Calculated properties

Calculations on FeHfSc2 (Pnma, #62) with r²SCAN yield a D(E_F) of 0.74 per eV per atom.

With r2SCAN+rVV10, we obtain for PbCa3I8 (R-3m, #166) a shear elastic modulus of 7.4 GPa, a modulus of elasticity in tension of 18.8 GPa, a Poisson's ratio of 0.28, a D_calc of 4.52 g/cc, an inverse volume compressibility of 13.6 GPa and a universal anisotropy of 0.59.